Computed values

LDA run on Cu3As [Pm-3m] finished: average DOS within approximately ±0.2 eV of the Fermi level = 0.288 states/eV per atom
r²SCAN run on CoNiGeSi [Pmc21, no. 26], +3% uniaxial strain along [100] finished: average DOS within approximately ±0.2 eV of the Fermi level = 0.269 states/eV per atom
PBE run on Ge3C [P2/m], +2.4% biaxial strain in the (001) plane finished: average DOS within approximately ±0.2 eV of the Fermi level = 0.173 states/eV per atom, total energy per atom referenced to zero strain = 9.293 meV/atom, average in-plane stress (tensile positive) = 3.317 GPa
PBE run on MnVO4 [Cmmm] (remark: doubtful) finished: average DOS within approximately ±0.2 eV of the Fermi level = 0.446 states/eV per atom, spin polarization near the Fermi level = 7.41 %
LDA run on Ag6InSn [P4/mmm, no. 123], +3% biaxial strain in the (001) plane, other dimensions held finished: average DOS within approximately ±0.2 eV of the Fermi level = 0.313 states/eV per atom, average in-plane stress (tensile positive) = 6.038 GPa
r²SCAN run on CSn9 [I-4, no. 82] finished: average DOS within approximately ±0.2 eV of the Fermi level = 0.021 states/eV per atom
LAK run on Y2FeAlO6 [Fm-3m, no. 225] finished: average DOS within approximately ±0.2 eV of the Fermi level = 0.425 states/eV per atom, spin polarization near the Fermi level = -100 %, largest local spin magnetic moment μ_spin = 0.883 μB
PBE+U run on Y2Co2O3S3 [P-4m2, no. 115] finished: average DOS within approximately ±0.2 eV of the Fermi level = 0.273 states/eV per atom, spin polarization near the Fermi level = 54.73 %, largest local spin magnetic moment μ_spin = 2.057 μB
LDA run on Hf3Zr3C2N2 [Pm], +1.6% biaxial strain in the (010) plane, other dimensions held finished: average DOS within approximately ±0.2 eV of the Fermi level = 0.616 states/eV per atom, total energy per atom referenced to zero strain = 10.19 meV/atom, average in-plane stress (tensile positive) = 7.018 GPa
PBE run on Ti2MnCN2 [P3m1, no. 156] finished: average DOS within approximately ±0.2 eV of the Fermi level = 0.533 states/eV per atom, spin polarization near the Fermi level = -3.20 %, largest local spin magnetic moment μ_spin = 1.821 μB
PBEsol run on Hf2TaNiSi4 [Pm, no. 6] finished: average DOS within approximately ±0.2 eV of the Fermi level = 0.443 states/eV per atom
r²SCAN run on HfWMo2N4 [P3m1, no. 156], at 10 GPa finished: average DOS within approximately ±0.2 eV of the Fermi level = 0.333 states/eV per atom
LDA run on fluorite-type CoSi2, +3% uniaxial strain along [111] finished: average DOS within approximately ±0.2 eV of the Fermi level = 0.344 states/eV per atom, mean carrier speed at the Fermi energy = 7.376 10⁵ m/s, total energy per atom referenced to zero strain = 7.710 meV/atom, uniaxial tensile stress (negative in compression) = 6.608 GPa
PBE run on TiNiGa [P-62m] finished: average DOS within approximately ±0.2 eV of the Fermi level = 0.584 states/eV per atom
LDA run on CrRbO2 [R-3m], at 10 GPa finished: average DOS within approximately ±0.2 eV of the Fermi level = 0.335 states/eV per atom, mean carrier speed at the Fermi energy = 2.215 10⁵ m/s, spin polarization near the Fermi level = 60.49 %, largest local spin magnetic moment μ_spin = 2.680 μB
PBEsol run on HfTaMoC3 [P3m1], +1.5% shear strain between [1-100] and [11-20] finished: average DOS within approximately ±0.2 eV of the Fermi level = 0.395 states/eV per atom, total energy per atom referenced to zero strain = 1.542 meV/atom, shearing stress (τ) = 3.060 GPa